Simulation summary

r2SCAN+rVV10 run on SrLa4Se5 (space group C2/m) finished: mean atomic volume = 28.4 Å³/atom
DFT (r2SCAN) run on NiAuF (space group Cmc2_1, #36) finished: mean atomic volume = 14.7 Å³/atom
r2SCAN+U run on Zn3Al4Cr2O12 (space group C2/m, #12) finished: mean atomic volume = 9.7 Å³/atom
r2SCAN+rVV10 run on CdZnAsBr (space group R3m, #160) finished: mean atomic volume = 27.0 Å³/atom
DFT (r2SCAN) run on ordered W0.25Mo0.75 (space group P2/m, #10) finished: mean atomic volume = 15.7 Å³/atom
DFT (r2SCAN) run on LaMg2CuAu4 (space group R-3m) finished: mean atomic volume = 19.8 Å³/atom
DFT (r2SCAN) run on CaY2As2 (space group P4/mbm) finished: mean atomic volume = 24.5 Å³/atom
DFT (r2SCAN) run on Ca5AuSi2 (space group I4/mcm, #140) finished: mean atomic volume = 27.3 Å³/atom
DFT (r2SCAN) run on SrMo2Si2C (space group P4/mmm, #123) finished: mean atomic volume = 16.6 Å³/atom
DFT (r2SCAN) run on Na2HF (space group R-3m, #166) finished: mean atomic volume = 12.8 Å³/atom
DFT (r2SCAN) run on Bi2Cu2ZrO4Se2 (space group I4/mmm) finished: mean atomic volume = 15.4 Å³/atom
DFT (r2SCAN) run on BiInMoO6 (space group P-31c, #163) finished: mean atomic volume = 13.6 Å³/atom